RuO₄(ads) on surface-fluorinated α-phase Al₂O₃(0001) with 15.3 bridging F per 100 Å² (undissociated, 0.73 molecules/nm²) was studied in r2SCAN+rVV10, where its smallest interatomic distance between non-bonded adsorbate Ru and surface F atoms equals 3.56 Å and its largest change in Ru-O bond length on adsorption equals 0.001 Å.